DFT results

[DFT-r2SCAN] NaBaGaH₆ in P3m1, spin-restricted: ρ = 3.59 g/cm^3, E_coh per atom = 2.49 eV per atom
[DFT-r2SCAN] TlHgF₃ in Cmcm: ρ = 8.68 g/cm^3, energy relative to the most stable decomposition products = 30 meV/atom, E_coh per atom = 2.76 eV per atom
[DFT-r2SCAN] TiV2S4 in C2/m: ρ = 3.86 g/cm^3, energy relative to the most stable decomposition products = 33 meV/atom, E_coh per atom = 5.09 eV per atom, density of states at the Fermi level = 0.20 per eV per atom
[DFT-r2SCAN] Ta₂NiOs in Fm3̄m: ρ = 16.62 g/cm^3, E_coh per atom = 7.39 eV per atom, density of states at the Fermi level = 0.64 per eV per atom
[DFT-r2SCAN] HfNbRh₄B₄ in P1: ρ = 10.45 g/cm^3, energy relative to the most stable decomposition products = 32 meV/atom, E_coh per atom = 6.64 eV per atom, density of states at the Fermi level = 0.35 per eV per atom
[DFT-r2SCAN] Ra2NdBiO6 in I4/m: ρ = 8.67 g/cm^3, energy relative to the most stable decomposition products = -102 meV/atom
[DFT-r2SCAN] Lu₃AuN in Pnma, spin-restricted: ρ = 12.57 g/cm^3, E_coh per atom = 5.48 eV per atom, density of states at the Fermi level = 0.67 per eV per atom
[r²SCAN+U] RaBaFeTeO₆ in Cccm: ρ = 7.56 g/cm^3
[DFT-r2SCAN] Ba2CoSbO6 in P4mm: ρ = 6.83 g/cm^3, energy relative to the most stable decomposition products = 26 meV/atom, E_coh per atom = 5.03 eV per atom
[DFT-r2SCAN] Mg₃Ni₅Ga₂H₃ in Amm2: ρ = 6.09 g/cm^3, energy relative to the most stable decomposition products = 83 meV/atom, E_coh per atom = 3.40 eV per atom, density of states at the Fermi level = 0.29 per eV per atom
[DFT-PBE] CrB in Cmcm: ρ = 6.25 g/cm^3, E_coh per atom = 5.71 eV per atom, density of states at the Fermi level = 0.69 per eV per atom [expt.: density = 6.11 g/cm³ (orthorhombic (ξ), X-ray density)]
[DFT-PBE] TaFeP in Pnma: ρ = 11.68 g/cm^3, energy relative to the most stable decomposition products = -134 meV/atom, E_coh per atom = 6.37 eV per atom, density of states at the Fermi level = 0.26 per eV per atom
[DFT-PBE] cristobalite-type AlPO4 in I-4: ρ = 2.10 g/cm^3, E_coh per atom = 5.86 eV per atom [expt.: AlPO4 (berlinite, P3121): density = 2.58 g/cm³]
[r²SCAN+U] Rb₂NaNiF₆ in I4/mmm: ρ = 4.21 g/cm^3, energy relative to the most stable decomposition products = -21 meV/atom
[r²SCAN+rVV10] Si₆C₈N₃F₁₅ in P3̄: ρ = 2.51 g/cm^3, energy relative to the most stable decomposition products = 11 meV/atom, E_coh per atom = 5.90 eV per atom, density of states at the Fermi level = 0.00 per eV per atom
[r²SCAN+rVV10] TlV2O4(IO3)3 in Ima2: ρ = 5.35 g/cm^3, energy relative to the most stable decomposition products = 4 meV/atom, E_coh per atom = 4.02 eV per atom
[DFT-r2SCAN] ε-TiH₂ in I4/mmm: ρ = 3.89 g/cm^3, energy relative to the most stable decomposition products = -64 meV/atom, E_coh per atom = 3.66 eV per atom, density of states at the Fermi level = 0.29 per eV per atom [expt.: density = 3.91 g/cm³ (face-centred tetragonal); TiH2 (phase not stated): cohesive energy = 3.59 eV per atom]
[DFT-r2SCAN] Na₂Tl₄(CO₃)₃ in Cm: ρ = 5.80 g/cm^3
[DFT-r2SCAN] Na₂ZnTiO₄ in Pc: ρ = 3.38 g/cm^3, E_coh per atom = 4.85 eV per atom
[DFT-r2SCAN] AgPbCu2Pd3O8 in C2/m: ρ = 6.80 g/cm^3, energy relative to the most stable decomposition products = 17 meV/atom, E_coh per atom = 3.92 eV per atom
[r²SCAN+U] RbCrCl₃ in C2/c: ρ = 2.98 g/cm^3, energy relative to the most stable decomposition products = -10 meV/atom
[r²SCAN+rVV10] PtC₆Te₂ in P3̄m1: ρ = 5.86 g/cm^3, E_coh per atom = 6.46 eV per atom, density of states at the Fermi level = 0.004 per eV per atom
[DFT-r2SCAN] ZnAl₂C₂ in R3̄m: ρ = 3.70 g/cm^3, energy relative to the most stable decomposition products = 137 meV/atom, E_coh per atom = 4.79 eV per atom
[DFT-r2SCAN] MgCuSb in Pnma: ρ = 5.94 g/cm^3, energy relative to the most stable decomposition products = 91 meV/atom, E_coh per atom = 2.96 eV per atom, density of states at the Fermi level = 0.09 per eV per atom
[DFT-r2SCAN] Pb₃Zn₂F₁₀ in Immm, spin-restricted: ρ = 6.97 g/cm^3, E_coh per atom = 3.82 eV per atom
[r²SCAN+U] TlFeO₃ in Pnma: ρ = 8.94 g/cm^3, energy relative to the most stable decomposition products = 30 meV/atom
[r²SCAN+rVV10] CsKCd2F6 in R32: ρ = 5.00 g/cm^3, energy relative to the most stable decomposition products = 15 meV/atom, E_coh per atom = 3.71 eV per atom
[r²SCAN+rVV10] Mn(OH)3 in P1: ρ = 3.40 g/cm^3, energy relative to the most stable decomposition products = 31 meV/atom, E_coh per atom = 4.15 eV per atom
[DFT-r2SCAN] LaRu2As2 in I4/mmm: ρ = 8.54 g/cm^3, energy relative to the most stable decomposition products = 8 meV/atom, E_coh per atom = 5.32 eV per atom, density of states at the Fermi level = 0.47 per eV per atom
[DFT-r2SCAN] NaIn₂PS₂ in I4̄m2: ρ = 3.62 g/cm^3, energy relative to the most stable decomposition products = 47 meV/atom, E_coh per atom = 3.34 eV per atom
[DFT-r2SCAN] Re4Os5Pd in Amm2: ρ = 20.96 g/cm^3, E_coh per atom = 7.53 eV per atom, density of states at the Fermi level = 0.64 per eV per atom
[r²SCAN+U] Cs₂NiO₃ in C2/c: ρ = 5.40 g/cm^3, energy relative to the most stable decomposition products = 104 meV/atom